Relaxed structures from a DFT study of Ag on Ga's site in InGaAs2 (P-4m2)

They can include metastable forms and reference structures, such as a clean host or a free molecule. Learned potentials proposed many of the starting structures, and made any amorphous part.

A periodic cell (AgAs128Ga63In64, charge -2), relaxed in HSE06:
256
Lattice="-16.6389 0 11.8529 16.6389 0 11.8529 0 16.6389 -11.8529" pbc="T T T"
As 0.012 14.569 -10.249
Ga -2.065 14.574 -8.89
Ga 2.079 14.526 -8.824
As 2.079 16.557 -7.511
In 0 8.31 -5.918
In -4.153 12.481 -5.929
In 0.004 12.476 -5.918
In 4.154 12.476 -5.918
In -8.317 16.637 -5.929
In 0.039 16.6 -5.947
In 4.118 16.599 -5.947
As 0.001 6.236 -4.32
As -4.16 10.4 -4.332
As -0.002 10.391 -4.325
As 4.16 10.392 -4.325
As -0.016 14.545 -4.311
As 4.174 14.545 -4.311
As -8.309 14.551 -4.342
As -4.156 14.561 -4.335
As 8.314 14.561 -4.335
Ga -6.24 10.399 -2.963
Ga -2.081 10.391 -2.957
Ga 2.079 10.385 -2.954
Ga 6.24 10.391 -2.957
Ga -2.082 14.544 -2.954
Ga 2.079 14.547 -2.966
Ga 6.24 14.544 -2.954
Ga -10.385 14.558 -2.973
Ga -6.232 14.558 -2.97
Ga 10.39 14.558 -2.97
Ga 2.079 6.215 -2.934
As -2.079 8.315 -1.592
As 2.079 8.311 -1.584
As -6.241 12.479 -1.594
As -2.089 12.468 -1.585
As 2.079 12.471 -1.59
As 6.247 12.468 -1.585
As -10.387 16.624 -1.616
In -0.04 0.041 0.021
In -0.04 4.119 0.021
In -8.315 8.325 0.008
In -4.158 8.312 0.002
In -0.001 8.3 0.017
In 4.159 8.3 0.017
In 8.317 8.312 0.002
In -12.48 12.499 0.017
In -8.322 12.486 0.002
In -4.165 12.473 0.008
In -0.002 12.476 0.002
In 4.161 12.476 0.002
In 8.323 12.473 0.008
In 12.481 12.486 0.002
As -4.224 2.08 1.587
As -0.079 2.08 1.587
As 4.24 2.08 1.585
As -8.322 6.237 1.594
As -4.157 6.234 1.595
As 0.013 6.23 1.604
As 4.146 6.23 1.604
As 8.315 6.234 1.595
As -12.482 10.398 1.596
As -8.322 10.404 1.6
As -4.159 10.394 1.6
As 0.001 10.401 1.596
As 4.157 10.401 1.596
As 8.318 10.394 1.6
As 12.48 10.404 1.6
As -12.494 14.569 1.604
As -8.324 14.565 1.595
As -4.158 14.562 1.594
As 0.001 14.564 1.591
As 4.158 14.564 1.591
As 8.317 14.562 1.594
As 12.482 14.565 1.595
Ga -2.113 2.08 2.897
Ag 2.082 2.079 2.966
Ga -6.237 6.233 2.958
Ga -2.065 6.224 2.963
Ga 6.224 6.225 2.963
Ga 2.079 6.272 3.029
Ga -10.406 10.402 2.968
Ga -6.24 10.399 2.963
Ga -2.074 10.396 2.968
Ga 2.079 10.436 2.972
Ga 6.233 10.396 2.968
Ga 10.399 10.399 2.963
Ga 14.565 10.402 2.968
Ga -10.415 14.574 2.963
Ga -6.244 14.565 2.958
Ga -2.078 14.562 2.963
Ga 2.079 14.578 2.964
Ga 6.236 14.562 2.963
Ga 10.402 14.565 2.958
As -2.071 0.013 4.322
As -2.071 4.146 4.322
As 6.229 4.146 4.322
As -6.242 4.158 4.33
As 2.079 4.241 4.341
As -10.403 8.317 4.333
As -6.235 8.318 4.326
As -2.075 8.316 4.331
As 6.233 8.316 4.331
As 10.394 8.318 4.326
As 2.079 8.383 4.339
As -14.56 12.415 4.339
As -10.406 12.483 4.331
As -6.245 12.48 4.326
As -2.078 12.481 4.332
As 2.079 12.51 4.336
As 6.236 12.481 4.332
As 10.404 12.48 4.326
As 14.564 12.483 4.331
In -4.141 0 5.91
In -12.48 4.156 5.939
In -8.317 4.161 5.924
In -4.141 4.16 5.91
In 0.04 4.199 5.905
In 4.118 4.199 5.905
In 8.299 4.16 5.91
In 12.475 4.161 5.924
In -12.481 8.31 5.935
In -8.314 8.324 5.918
In -4.153 8.317 5.924
In 0.004 8.323 5.935
In 4.154 8.322 5.935
In 8.312 8.317 5.924
In 12.473 8.324 5.919
In -8.327 12.481 5.924
In -4.166 12.475 5.918
In 0 12.489 5.934
In 4.158 12.489 5.934
In 8.325 12.474 5.918
In -4.164 16.637 5.924
As -12.482 2.08 7.537
As -8.312 2.08 7.516
As -4.152 2.08 7.51
As 0.006 2.08 7.48
As 4.152 2.08 7.479
As 8.31 2.08 7.51
As 12.47 2.08 7.516
As -12.482 6.236 7.533
As -8.309 6.248 7.511
As -4.156 6.238 7.518
As 8.315 6.238 7.518
As 12.468 6.248 7.511
As -0.016 6.253 7.542
As 4.174 6.253 7.542
As -8.32 10.4 7.521
As -4.16 10.399 7.521
As -0.002 10.407 7.528
As 4.16 10.407 7.528
As 8.319 10.399 7.521
As -4.171 14.551 7.511
As 0.001 14.563 7.532
As 4.157 14.563 7.533
Ga -14.56 2.08 8.927
Ga -10.388 2.08 8.893
Ga -6.226 2.08 8.88
Ga -2.056 2.08 8.86
Ga 2.079 2.08 8.852
Ga 6.214 2.08 8.86
Ga 10.385 2.08 8.88
Ga 14.546 2.08 8.893
Ga -10.385 6.241 8.88
Ga -6.232 6.24 8.884
Ga 10.39 6.24 8.884
Ga 14.544 6.241 8.881
Ga -2.082 6.255 8.899
Ga 2.079 6.252 8.886
Ga 6.24 6.255 8.899
Ga -6.24 10.399 8.89
Ga -2.081 10.408 8.896
Ga 2.079 10.414 8.899
Ga 6.24 10.408 8.896
Ga -2.095 14.558 8.88
Ga 2.079 14.584 8.919
As -2.077 0.002 10.246
As 2.079 0.002 10.242
As 6.235 0.002 10.246
As -10.386 4.175 10.237
As -2.076 4.158 10.246
As 2.079 4.158 10.242
As 6.235 4.158 10.246
As 14.545 4.175 10.237
As -2.094 16.624 10.237
As -6.232 -0.002 10.251
As 10.391 -0.002 10.251
As -14.56 4.153 10.3
As -6.232 4.161 10.251
As 10.391 4.161 10.251
As -10.402 8.315 10.261
As -6.241 8.319 10.259
As -2.089 8.33 10.268
As 2.079 8.328 10.263
As 6.247 8.33 10.268
As 10.399 8.319 10.259
As -6.24 12.479 10.259
As -2.079 12.484 10.261
As 2.079 12.488 10.269
As 6.237 12.484 10.261
In -8.317 0.005 11.844
In -4.151 0.001 11.845
In 0.003 0 11.84
In 4.155 0.001 11.84
In 8.309 0.001 11.844
In 12.475 0.005 11.844
In -8.317 4.155 11.844
In -4.151 4.159 11.845
In 0.004 4.16 11.84
In 4.155 4.16 11.84
In 8.309 4.159 11.845
In 12.475 4.155 11.844
In -12.441 0.041 11.874
In -12.441 4.119 11.874
In -4.165 8.325 11.861
In -0.002 8.323 11.855
In 4.161 8.323 11.855
In -0.001 12.499 11.87
As -8.256 2.08 13.44
As -4.13 2.08 13.443
As 0.009 2.08 13.44
As 4.15 2.08 13.44
As 8.288 2.08 13.443
As -4.158 6.237 13.447
As 0.001 6.235 13.444
As 4.158 6.235 13.444
As 0.001 10.398 13.449
Ga -10.368 2.08 14.749
Ga -6.203 2.08 14.807
Ga -2.062 2.08 14.815
Ga 2.079 2.08 14.816
Ga 6.22 2.08 14.815
Ga 10.362 2.08 14.807
Ga -6.243 6.233 14.811
Ga -2.078 6.237 14.816
Ga 2.079 6.221 14.817
Ga 6.236 6.237 14.816
Ga 2.079 10.362 14.825
As -10.41 0.014 16.175
As -6.239 0.002 16.183
As -2.076 0.001 16.188
As 2.079 0.01 16.191
As 6.234 0.002 16.188
As 10.397 0.002 16.183
As -6.239 4.158 16.183
As -2.076 4.158 16.188
As 2.079 4.15 16.192
As 6.234 4.158 16.188
As -2.078 8.317 16.186
As 2.079 8.289 16.189
In -8.34 0 17.762
In 0 0.004 17.792
In 4.159 0.004 17.792
In 0 4.156 17.792
As 0.001 2.08 19.39
As 2.079 0.007 22.152

A periodic cell (AgAs128Ga63In64), relaxed in DD-r2SCAN (8% exact exchange):
256
Lattice="-16.578 0 11.8196 16.578 0 11.8196 0 16.578 -11.8196" pbc="T T T"
As -0.002 14.476 -10.215
As 2.072 16.445 -7.568
In 0.01 16.566 -5.975
In 4.134 16.566 -5.975
In 0.002 8.272 -5.898
In -0.007 12.417 -5.909
In -4.161 16.571 -5.911
As 0.006 6.206 -4.292
As -0.003 10.349 -4.31
As 4.146 10.35 -4.31
As -4.147 10.359 -4.316
As -8.295 14.507 -4.307
As -4.151 14.5 -4.319
As -0.002 14.506 -4.339
As 4.145 14.506 -4.339
As 8.294 14.5 -4.319
Ga -6.217 10.361 -2.955
Ga -2.077 10.362 -2.955
Ga 2.072 10.36 -2.952
Ga 6.22 10.362 -2.955
Ga -6.218 14.502 -2.954
Ga -2.072 14.509 -2.97
Ga 2.072 14.511 -2.978
Ga 6.216 14.509 -2.97
Ga 10.361 14.502 -2.954
Ga -2.069 6.216 -2.94
Ga 2.072 6.202 -2.915
Ga -10.365 14.506 -2.94
As -2.079 8.295 -1.59
As 2.072 8.293 -1.583
As -6.215 12.431 -1.593
As -2.071 12.439 -1.602
As 2.072 12.442 -1.605
As 6.214 12.439 -1.602
As -6.206 16.576 -1.599
As 10.349 16.575 -1.599
In -4.15 8.293 0.004
In -0.008 8.305 0.002
In 4.151 8.305 0.002
In 8.293 8.293 0.004
In -8.285 12.43 0.004
In -4.141 12.438 -0.002
In 0 12.447 -0.008
In 4.143 12.447 -0.008
In 8.284 12.438 -0.002
In 12.428 12.43 0.004
In -8.273 16.572 0
In 12.417 16.572 0
In -0.012 0.01 0.065
In -0.013 4.134 0.065
In 4.156 4.134 0.065
As -4.24 2.072 1.58
As -8.301 6.212 1.59
As -4.156 6.221 1.596
As -0.002 6.247 1.604
As 4.145 6.247 1.605
As 8.299 6.221 1.596
As -12.434 10.341 1.592
As -8.291 10.356 1.596
As -4.143 10.367 1.596
As -0.001 10.382 1.592
As 4.144 10.382 1.592
As 8.286 10.367 1.596
As 12.435 10.356 1.596
As -12.433 14.476 1.604
As -8.279 14.502 1.596
As -4.133 14.511 1.59
As 0.004 14.519 1.588
As 4.14 14.519 1.588
As 8.277 14.511 1.59
As 12.422 14.502 1.596
As -0.133 2.072 1.658
As 4.276 2.072 1.658
Ga -2.191 2.072 2.936
Ag 2.072 2.072 2.955
Ga -6.23 6.214 2.953
Ga -2.081 6.224 2.955
Ga 6.224 6.224 2.955
Ga 2.072 6.335 2.975
Ga -10.365 10.349 2.957
Ga -6.217 10.361 2.955
Ga -2.07 10.374 2.957
Ga 2.072 10.422 2.953
Ga 6.213 10.374 2.957
Ga 10.361 10.361 2.955
Ga -14.506 14.388 2.975
Ga -10.354 14.498 2.955
Ga -6.205 14.509 2.953
Ga -2.064 14.515 2.955
Ga 2.072 14.533 2.955
Ga 6.207 14.515 2.955
Ga 10.348 14.509 2.953
Ga 14.497 14.498 2.955
As -2.103 -0.001 4.306
As -6.238 4.144 4.318
As -2.103 4.146 4.306
As 6.246 4.146 4.306
As 2.072 4.277 4.252
As -10.367 8.277 4.32
As -6.223 8.287 4.314
As -2.077 8.3 4.314
As 6.22 8.3 4.314
As 10.366 8.287 4.314
As 2.072 8.384 4.33
As -14.506 12.338 4.33
As -10.358 12.423 4.314
As -6.212 12.435 4.314
As -2.068 12.445 4.32
As 6.211 12.445 4.32
As 10.355 12.435 4.314
As 14.501 12.423 4.314
As 2.072 12.476 4.324
In 0.01 4.156 5.845
In 4.134 4.156 5.845
In -8.303 0 5.918
In -12.439 4.138 5.928
In -8.303 4.144 5.918
In 12.447 4.144 5.918
In -4.161 4.152 5.909
In 8.304 4.151 5.909
In -12.436 8.272 5.921
In -8.294 8.285 5.912
In -4.149 8.294 5.906
In -0.007 8.305 5.91
In 4.15 8.305 5.91
In 8.292 8.294 5.906
In 12.437 8.285 5.912
In -12.428 12.417 5.91
In -8.286 12.429 5.906
In -4.141 12.438 5.912
In 8.284 12.438 5.912
In 12.429 12.429 5.906
In 0.001 12.45 5.921
In 4.142 12.45 5.921
In -8.273 16.571 5.909
As 0.011 2.072 7.44
As 4.132 2.072 7.44
As -12.441 2.072 7.532
As -8.298 2.072 7.515
As -4.149 2.072 7.493
As 8.292 2.072 7.493
As 12.441 2.072 7.515
As -12.441 6.206 7.528
As -8.295 6.215 7.513
As -4.151 6.223 7.501
As -0.002 6.217 7.481
As 4.145 6.217 7.481
As 8.294 6.223 7.501
As 12.439 6.215 7.513
As -8.287 10.359 7.503
As -4.147 10.364 7.503
As -0.003 10.373 7.51
As 4.146 10.373 7.51
As 8.29 10.364 7.503
As -4.139 14.507 7.513
As 0.006 14.516 7.528
As 4.137 14.516 7.528
Ga -2.058 2.072 8.825
Ga 2.072 2.072 8.818
Ga 6.201 2.072 8.825
Ga 2.072 6.212 8.841
Ga -14.506 2.072 8.911
Ga -10.367 2.072 8.889
Ga -6.216 2.072 8.863
Ga 10.359 2.072 8.863
Ga 14.51 2.072 8.889
Ga -10.365 6.216 8.88
Ga -6.218 6.22 8.865
Ga -2.072 6.213 8.85
Ga 6.216 6.213 8.85
Ga 10.361 6.22 8.865
Ga -6.217 10.361 8.865
Ga -2.077 10.361 8.865
Ga 2.072 10.362 8.867
Ga 6.22 10.361 8.864
Ga -2.07 14.506 8.88
Ga 2.072 14.521 8.905
As -10.362 -0.001 10.249
As -2.062 0.007 10.202
As 2.072 0.007 10.198
As 6.206 0.007 10.202
As -10.362 4.146 10.249
As -6.206 4.147 10.22
As -2.062 4.138 10.202
As 2.072 4.137 10.198
As 6.206 4.138 10.202
As 10.349 4.147 10.22
As 14.505 4.146 10.249
As -10.356 8.295 10.229
As -6.215 8.291 10.227
As -2.071 8.283 10.217
As 2.072 8.281 10.215
As 6.215 8.283 10.217
As 10.358 8.291 10.227
As -6.22 12.431 10.227
As -2.079 12.428 10.229
As 2.072 12.429 10.237
As 6.222 12.428 10.229
As -14.506 4.133 10.29
In -4.128 0.002 11.809
In 0.006 0.005 11.802
In 4.137 0.005 11.802
In 8.272 0.002 11.809
In -4.128 4.142 11.809
In 0.006 4.139 11.802
In 4.137 4.139 11.802
In 8.272 4.142 11.809
In -8.273 4.151 11.819
In 12.416 4.151 11.819
In -4.141 8.285 11.818
In 0 8.275 11.811
In 4.144 8.275 11.811
In 8.284 8.285 11.818
In -0.008 12.417 11.821
In 4.151 12.417 11.821
In -12.422 0.01 11.885
As -8.195 2.072 13.4
As -4.102 2.072 13.406
As 0.012 2.072 13.404
As 4.131 2.072 13.404
As 8.246 2.072 13.406
As -4.133 6.212 13.41
As 0.004 6.204 13.407
As 4.14 6.204 13.407
As -0.001 10.341 13.412
Ga -10.244 2.072 14.755
Ga -6.156 2.072 14.777
Ga -2.046 2.072 14.775
Ga 2.072 2.072 14.775
Ga 6.189 2.072 14.775
Ga 10.3 2.072 14.777
Ga -6.205 6.214 14.773
Ga -2.064 6.208 14.775
Ga 2.072 6.189 14.774
Ga 6.207 6.208 14.775
Ga -2.07 10.349 14.777
Ga 2.072 10.3 14.773
As -10.332 -0.001 16.125
As -6.197 0 16.138
As -2.06 0.004 16.142
As 2.072 0.013 16.146
As 6.203 0.004 16.142
As 10.34 0 16.138
As -6.197 4.144 16.138
As -2.06 4.14 16.142
As 2.072 4.132 16.146
As 6.203 4.14 16.142
As 2.072 8.246 16.143
As -2.068 8.277 16.14
In -4.131 0 17.738
In 0.004 0.007 17.748
In 4.139 0.007 17.748
In 0.004 4.138 17.748
As 0.007 2.072 19.352
As -2.073 -0.001 22.068
As 2.072 0.012 22.109

A periodic cell (AgAs128Ga63In64, charge -1, net moment 1 μB), relaxed in DD-r2SCAN (8% exact exchange):
256
Lattice="-16.578 0 11.8196 16.578 0 11.8196 0 16.578 -11.8196" pbc="T T T"
As 0.004 14.491 -10.216
Ga -2.071 14.507 -8.864
As 2.072 16.46 -7.54
In 0.024 16.555 -5.959
In 4.12 16.555 -5.959
In 0.001 8.275 -5.899
In -0.002 12.424 -5.906
In -4.146 16.573 -5.917
As 0.004 6.209 -4.296
As -4.146 10.36 -4.317
As -0.003 10.352 -4.31
As 4.146 10.352 -4.31
As -8.288 14.503 -4.315
As -4.147 14.503 -4.318
As -0.008 14.502 -4.321
As 4.151 14.502 -4.321
As 8.29 14.503 -4.318
Ga -6.217 10.361 -2.955
Ga -2.075 10.357 -2.952
Ga 6.219 10.358 -2.952
Ga -6.214 14.503 -2.957
Ga -2.072 14.501 -2.96
Ga 2.072 14.503 -2.97
Ga 6.215 14.501 -2.96
Ga 10.357 14.503 -2.957
Ga -2.077 6.216 -2.949
Ga 2.072 6.197 -2.918
Ga 2.072 10.354 -2.949
Ga -10.357 14.507 -2.949
As -2.075 8.29 -1.591
As 2.072 8.288 -1.582
As -6.217 12.432 -1.593
As -2.075 12.432 -1.595
As 2.072 12.435 -1.599
As 6.219 12.432 -1.595
As -10.358 16.571 -1.589
As -6.208 16.576 -1.6
As 10.351 16.576 -1.6
In -0.024 0.024 0.05
In -0.023 4.12 0.05
In 4.167 4.12 0.05
In -8.29 8.289 0.002
In -4.147 8.288 0.004
In -0.005 8.29 0.008
In 4.149 8.29 0.008
In 8.29 8.288 0.004
In -12.429 12.433 0.008
In -8.288 12.434 0.004
In -4.144 12.433 0.002
In -0.001 12.44 -0.004
In 4.144 12.44 -0.004
In 8.288 12.433 0.002
In 12.431 12.434 0.004
As -4.229 2.072 1.584
As -0.118 2.072 1.631
As 4.262 2.072 1.631
As -8.297 6.212 1.591
As -4.15 6.217 1.595
As 0.004 6.231 1.604
As 4.14 6.231 1.604
As 8.293 6.217 1.595
As -12.435 10.348 1.593
As -8.291 10.36 1.598
As -4.143 10.362 1.598
As 0 10.374 1.593
As 4.143 10.374 1.593
As 8.287 10.362 1.598
As 12.435 10.36 1.598
As -12.438 14.491 1.604
As -8.285 14.506 1.595
As -4.137 14.51 1.591
As 0.003 14.516 1.588
As 4.141 14.516 1.588
As 8.281 14.51 1.591
As 12.428 14.506 1.595
Ga -2.16 2.072 2.919
Ag 2.072 2.072 2.955
Ga -6.223 6.212 2.952
Ga -2.071 6.215 2.955
Ga 6.215 6.215 2.955
Ga 2.072 6.304 2.992
Ga -10.367 10.355 2.959
Ga -6.217 10.361 2.955
Ga -2.068 10.367 2.959
Ga 2.072 10.414 2.958
Ga 6.212 10.367 2.959
Ga 10.361 10.361 2.955
Ga -14.506 14.418 2.991
Ga -10.363 14.507 2.955
Ga -6.211 14.51 2.952
Ga -2.066 14.513 2.955
Ga 2.072 14.53 2.955
Ga 6.209 14.513 2.955
Ga 10.355 14.51 2.952
As -2.087 0.004 4.306
As -6.23 4.144 4.317
As -2.087 4.14 4.306
As 6.231 4.14 4.306
As 2.072 4.262 4.28
As -10.366 8.281 4.319
As -6.219 8.287 4.313
As -2.073 8.294 4.315
As 6.216 8.294 4.315
As 10.362 8.287 4.313
As 2.072 8.373 4.327
As -14.506 12.349 4.327
As -10.362 12.429 4.315
As -6.216 12.435 4.312
As -2.068 12.441 4.319
As 6.212 12.441 4.319
As 10.359 12.435 4.313
As 14.505 12.429 4.315
As 2.072 12.473 4.322
In -8.296 0 5.914
In -12.437 4.139 5.927
In -8.296 4.145 5.914
In -4.146 4.149 5.902
In 8.289 4.149 5.902
In 12.439 4.145 5.914
In 0.024 4.168 5.86
In 4.12 4.168 5.861
In -12.436 8.275 5.921
In -8.289 8.288 5.908
In -4.144 8.29 5.907
In -0.002 8.299 5.914
In 4.145 8.299 5.914
In 8.288 8.29 5.907
In 12.433 8.288 5.908
In -12.433 12.424 5.914
In -8.29 12.432 5.907
In -4.145 12.434 5.908
In 0.001 12.447 5.921
In 4.142 12.447 5.921
In 8.289 12.434 5.908
In 12.434 12.432 5.907
In -8.289 16.573 5.902
As 0.009 2.072 7.447
As 4.134 2.072 7.447
As -12.439 2.072 7.528
As -8.291 2.072 7.509
As -4.144 2.072 7.493
As 8.287 2.072 7.493
As 12.434 2.072 7.509
As -12.439 6.209 7.523
As -8.288 6.219 7.505
As -4.147 6.219 7.501
As -0.008 6.22 7.499
As 4.151 6.22 7.499
As 8.29 6.219 7.501
As 12.432 6.219 7.505
As -8.288 10.36 7.503
As -4.146 10.362 7.503
As -0.003 10.371 7.51
As 4.146 10.371 7.51
As 8.29 10.362 7.503
As -4.146 14.503 7.505
As 0.004 14.514 7.523
As 4.139 14.513 7.523
Ga -2.053 2.072 8.828
Ga 2.072 2.072 8.821
Ga 6.196 2.072 8.828
Ga 2.072 6.219 8.849
Ga -14.506 2.072 8.909
Ga -10.359 2.072 8.881
Ga -6.21 2.072 8.86
Ga 10.353 2.072 8.86
Ga 14.502 2.072 8.881
Ga -10.357 6.216 8.87
Ga -6.214 6.219 8.863
Ga -2.072 6.221 8.86
Ga 6.215 6.221 8.86
Ga 10.357 6.219 8.863
Ga -6.217 10.361 8.865
Ga -2.075 10.365 8.867
Ga 2.072 10.368 8.87
Ga 6.219 10.365 8.867
Ga -2.078 14.507 8.87
Ga 2.072 14.526 8.902
As -2.065 0.005 10.206
As 2.072 0.005 10.202
As 6.208 0.005 10.207
As -6.208 4.147 10.22
As -2.065 4.14 10.206
As 2.072 4.139 10.202
As 6.208 4.14 10.207
As 10.351 4.146 10.22
As -10.358 4.152 10.231
As 14.502 4.151 10.231
As -10.359 8.291 10.229
As -6.216 8.29 10.227
As -2.076 8.29 10.225
As 2.072 8.288 10.221
As 6.219 8.29 10.225
As 10.36 8.29 10.227
As -6.218 12.432 10.227
As -2.076 12.432 10.229
As 2.072 12.435 10.237
As 6.219 12.432 10.229
As -2.076 16.571 10.231
As -14.506 4.134 10.282
In -8.28 -0.001 11.816
In -4.131 0.002 11.809
In 0.005 0.003 11.803
In 4.138 0.003 11.803
In 8.275 0.002 11.809
In 12.423 -0.001 11.816
In -8.28 4.146 11.816
In -4.131 4.143 11.809
In 0.005 4.141 11.803
In 4.138 4.141 11.803
In 8.275 4.142 11.809
In 12.423 4.146 11.816
In -4.144 8.289 11.822
In -0.001 8.283 11.815
In 4.144 8.283 11.815
In -0.005 12.433 11.827
In -12.411 0.024 11.869
As -8.205 2.072 13.403
As -4.106 2.072 13.408
As 0.011 2.072 13.405
As 4.132 2.072 13.405
As 8.249 2.072 13.408
As -4.137 6.212 13.411
As 0.003 6.207 13.408
As 4.141 6.207 13.408
As 0 10.348 13.413
Ga -10.274 2.072 14.738
Ga -6.165 2.072 14.772
Ga -2.048 2.072 14.775
Ga 2.072 2.072 14.775
Ga 6.192 2.072 14.775
Ga 10.308 2.072 14.772
Ga -6.211 6.212 14.771
Ga -2.066 6.21 14.775
Ga 2.072 6.192 14.775
Ga 6.209 6.21 14.775
Ga 2.072 10.309 14.777
Ga -2.068 10.355 14.778
As -10.347 0.004 16.126
As -6.204 0.001 16.137
As -2.063 0.003 16.142
As 2.072 0.012 16.145
As 6.206 0.003 16.142
As 10.348 0.001 16.137
As -6.204 4.144 16.137
As -2.063 4.141 16.142
As 2.072 4.133 16.145
As 6.206 4.141 16.142
As 2.072 8.25 16.142
As -2.068 8.281 16.139
In -4.139 0 17.734
In 0.003 0.006 17.746
In 4.141 0.006 17.746
In 0.003 4.139 17.746
As 0.004 2.072 19.347
As 2.072 0.01 22.102
